Calculated properties

When an In atom (bonded to 5 O at 2.06 to 2.26 Å) in a-InGaZnO4 cooled at a rate of 3 × 10¹² K/s (no defects, quench #2) is calculated with LAK on r2SCAN geometries (remark: such values missed their lab check, which had only other elements; a learned potential made the glass), the C_Q(¹¹⁵In) is -216 MHz.